When orthorhombic perovskite NaZnF₃ is calculated with r2SCAN, the rms displacement at 298 K (Na, a) is 0.115 Å, the rms displacement at 298 K (Na, b) is 0.143 Å, the rms displacement at 298 K (Na, c) is 0.123 Å, the rms displacement at 298 K (Zn, a) is 0.083 Å, the rms displacement at 298 K (Zn, b) is 0.085 Å and the rms displacement at 298 K (Zn, c) is 0.087 Å.
When delta-Mn₂GeO₄ is calculated with r2SCAN+U and HSE06, the highest polar longitudinal frequency is 682 cm-1.
We ran r2SCAN+U on gamma-MnO(OH) (P2₁/c) (temp. 600 K) and found that its frequency below which heat is carried (50%) is 104 cm-1 and its frequency below which heat is carried (90%) is 237 cm-1.
We ran r2SCAN on ordered In₀.₂₅Ga₀.₇₅N (Cm) and found that its band gap's slope at 300 K is -0.34 meV/K, its band gap's zero point shift is -193 meV, its band gap's shift at 300 K is -250 meV, its band gap's change from 0 to 300 K is -57 meV and its mean electronic permittivity is 6.00.
When cuprite (Cu₂O) is calculated with r2SCAN, the highest phonon frequency is 670 cm-1, the highest longitudinal phonon frequency at gamma is 670 cm-1, the mean phonon frequency is 272 cm-1, the Debye temperature of the mean phonon frequency is 521 K, the widest phonon gap is 166 cm-1 and the zero point energy is 50.5 meV/atom. When it is measured, the Debye temperature is 188 K (cuprite, 298 K).
We ran HSE06 with spin–orbit coupling on conduction-band electrons in LuSBr (Pmmn) and found that its Seebeck coefficient at 300 K (doping 1e+18 per cm³) is -502 μV/K, its Seebeck coefficient at 300 K (doping 1e+19 per cm³) is -313 μV/K, its Seebeck coefficient at 300 K (doping 1e+20 per cm³) is -174 μV/K and its Seebeck coefficient at 300 K (doping 1e+21 per cm³) is -80 μV/K.
When SiS (Cmc2₁) (temp. 600 K) is calculated with r2SCAN+rVV10, the median speed (heat carriers along the worst direction) is 1.9 km/s and the median lifetime (heat carriers along the worst direction) is 17 ps.
When MgIn₂GeN₄ (I4̄2m) is calculated with r2SCAN, the largest Pockels coefficient is 1.20 pm/V, the largest n3r is 17.7 pm/V and the largest n3r over the permittivity along the field is 1.62 pm/V.
When Ca2LaRh (Cmcm) is calculated with r2SCAN, the electron phonon coupling lambda is 0.14, the three lowest branches share of lambda is 26 %, the superconducting temperature is 0.00 K, the superconducting temperature anisotropic is 0.00 K, the Sommerfeld coefficient with phonon enhancement is 4.2 mJ/(K² mol of formula units) and the states of both spins at Fermi level is 0.39 per eV per atom.
When LiGa(SeO₃)₂ (I4̄2d) (temp. 600 K) is calculated with r2SCAN, the lattice thermal conductivity within one 100 nm grain (a) is 1.4 W/(m K), the lattice thermal conductivity within one 100 nm grain (b) is 1.4 W/(m K) and the lattice thermal conductivity within one 100 nm grain (c) is 1.9 W/(m K).
When Y₃Pd₂AgIn₃ (P6̄2m) is calculated with r2SCAN, the root mean square Fermi speed is 0.45 ×10⁶ m/s, the coupling weighted logarithmic mean phonon energy is 11 meV, the coupling weighted root mean square phonon energy is 13 meV, the lambda times mean square phonon energy is 68 meV², the phonon energy below which half of lambda lies is 12 meV and the highest phonon energy is 23 meV.
We ran r2SCAN+rVV10 on LaCuSe₂ (P2/m) and found that its rms displacement along one axis at 298 K (La) is 0.095 Å, its rms displacement along one axis at 298 K (Cu) is 0.128 Å and its rms displacement along one axis at 298 K (Se) is 0.099 Å.
We ran r2SCAN on U₂OsAl₃ (P6₃/mmc) and found that its rms displacement along one axis at 0 K (U) is 0.030 Å, its rms displacement along one axis at 0 K (Os) is 0.030 Å and its rms displacement along one axis at 0 K (Al) is 0.049 Å.
When Y₃AuS₆ (P1̄) is calculated with r2SCAN, the isochoric specific heat at 298 K is 0.348 J/(g K).
When Li₂Pt(OH)₆ (P3̄) is calculated with r2SCAN+rVV10, the rms displacement at 298 K (Li, c) is 0.131 Å, the rms displacement at 298 K (Li, perpendicular to c) is 0.118 Å, the rms displacement at 298 K (Pt, c) is 0.079 Å, the rms displacement at 298 K (Pt, perpendicular to c) is 0.072 Å, the rms displacement at 298 K (O, c) is 0.101 Å and the rms displacement at 298 K (O, perpendicular to c) is 0.100 Å.
We ran r2SCAN+rVV10 and r2SCAN on BiIn₂S₄ (P4/nnc) and found that its electron Frohlich coupling is 1.24, its electron polaron binding is 36 meV, its electron polaron mass is 0.51 m_e, its hole Frohlich coupling is 2.58, its hole polaron binding is 77 meV and its mean longitudinal polar phonon is 29 meV.
We ran HSE06 with spin–orbit coupling on AgPS (Pnma) and found that its undoped conductivity over relaxation time (600 K) is 0.0020 ×10¹⁸ per Ω m s and its undoped conductivity over relaxation time (900 K) is 0.058 ×10¹⁸ per Ω m s.
When Co₂P₂O₇ (P1̄) is calculated with r2SCAN+U (remark: has imaginary modes), the most imaginary phonon frequency is -18 cm-1, the highest phonon frequency is 1224 cm-1 and the highest longitudinal phonon frequency at gamma is 1224 cm-1.
When InAlO₃ (Pnma) is calculated with r2SCAN, the vibrational free energy (50 K) is 75 meV/atom, the vibrational free energy (100 K) is 74 meV/atom, the vibrational free energy (200 K) is 67 meV/atom, the vibrational free energy (298 K) is 54 meV/atom, the vibrational free energy (600 K) is -20 meV/atom and the vibrational free energy (1000 K) is -174 meV/atom.
We ran r2SCAN on wolframite-type MgMoO₄ and found that its highest mode slope is 4.1 cm-1/GPa, its highest mode Gruneisen parameter is 0.64, its least Gruneisen parameter of modes from 50 cm-1 is -0.21 and its bulk modulus is 141 GPa.
When Li2PdGa (F-43m) is calculated with r2SCAN, the mean on site force constant (Li) is 51 N/m, the mean on site force constant (Pd) is 82 N/m and the mean on site force constant (Ga) is 88 N/m.
When GaPO₃Se (P1) is calculated with r2SCAN, the static permittivity is 5.7.
We ran r2SCAN on Pb2B2O5 (P1) and found that its largest longitudinal e is 0.46 C/m², its largest longitudinal d is 12.3 pC/N, its largest shear d is 19.9 pC/N, its size of hydrostatic d is 4.4 pC/N, its largest longitudinal g is 103 mV m/N and its largest thickness coupling k2 is 1.4 %.
We ran HSE06 on holes in NaDySe2 (R-3m) and found that its Seebeck coefficient at 900 K (doping 1e+18 per cm³) is 723 μV/K, its Seebeck coefficient at 900 K (doping 1e+19 per cm³) is 525 μV/K, its Seebeck coefficient at 900 K (doping 1e+20 per cm³) is 331 μV/K and its Seebeck coefficient at 900 K (doping 1e+21 per cm³) is 153 μV/K.
When free holes in La₃Ge₃Cl₂ (C2/m) is calculated with r2SCAN with spin–orbit coupling (remark: The undoped crystal's own electrons and holes change the coefficient by 10 μV/K or more up to 10²¹ per cm³ at 300 K, up to 10²¹ at 600 K and up to 10²¹ at 900 K, and the second set's often at heavier doping and lower temperature too. Those values, of which some even have their sign reversed, hang on the overlap, and on giving electrons and holes the same relaxation time. r2SCAN can close a real gap. HSE06 gives these bands no gap), the Seebeck coefficient at 300 K (doping 1e+18 per cm³) is -10 μV/K, the Seebeck coefficient at 300 K (doping 1e+19 per cm³) is -10 μV/K, the Seebeck coefficient at 300 K (doping 1e+20 per cm³) is -10 μV/K and the Seebeck coefficient at 300 K (doping 1e+21 per cm³) is -16 μV/K.
When SnP₂N₄ (Cmm2) is calculated with r2SCAN, the highest phonon frequency is 1298 cm-1, the highest longitudinal phonon frequency at gamma is 1298 cm-1, the mean phonon frequency is 554 cm-1, the Debye temperature of the mean phonon frequency is 1064 K, the widest phonon gap is 76 cm-1 and the zero point energy is 103.1 meV/atom.
We ran r2SCAN+U on Bi₂CoAlO₆ (R3) (remark: signs depend on the cell's orientation) and found that its piezoelectric stress coefficient (e11) is 0.05 C/m², its piezoelectric stress coefficient (e14) is -0.17 C/m², its piezoelectric stress coefficient (e15) is 3.32 C/m², its piezoelectric stress coefficient (e22) is 1.23 C/m², its piezoelectric stress coefficient (e31) is 1.94 C/m² and its piezoelectric stress coefficient (e33) is 4.28 C/m².
When Li5NbO5 (C2/c) is calculated with r2SCAN (remark: without LO-TO splitting), the top optical phonon is 811 cm⁻¹.
When holes in Bi3AsS6 (P21/m) is calculated with r2SCAN with spin–orbit coupling (remark: The undoped crystal's own electrons and holes change the coefficient by 10 μV/K or more up to 10¹⁸ per cm³ at 600 K and up to 10²⁰ at 900 K, and the second set's often at heavier doping and lower temperature too. Those values, of which some even have their sign reversed, hang on the gap, and on giving electrons and holes the same relaxation time. r2SCAN usually makes a gap too narrow. HSE06 gives these bands a gap of 0.95 eV), the Seebeck coefficient at 900 K (doping 1e+18 per cm³) is -225 μV/K, the Seebeck coefficient at 900 K (doping 1e+19 per cm³) is 58 μV/K, the Seebeck coefficient at 900 K (doping 1e+20 per cm³) is 325 μV/K and the Seebeck coefficient at 900 K (doping 1e+21 per cm³) is 145 μV/K.
When Lu₃Ga₅O₁₂ garnet is calculated with r2SCAN, the electronic permittivity is 3.88, the ionic permittivity is 9.32, the refractive index is 1.97, the birefringence is 0.000, the reflectance below the gap is 0.107 and the electronic polarisability is 26.3 Å³ per formula unit.
When ordered Cd₀.₇₅Zn₀.₂₅S (P4̄3m) is calculated with r2SCAN, the largest longitudinal e is 0.31 C/m², the largest longitudinal d is 5.2 pC/N, the largest shear d is 8.9 pC/N, the size of hydrostatic d is 0.0 pC/N, the largest longitudinal g is 62.5 mV m/N and the largest thickness coupling k2 is 1.1 %.
When Ni₂P₅O₁₅ (P2/c) (temp. 300 K) is calculated with r2SCAN+U, the median free path (heat carriers) is 8.2 nm, the median speed (heat carriers) is 2.6 km/s and the median lifetime (heat carriers) is 3.1 ps.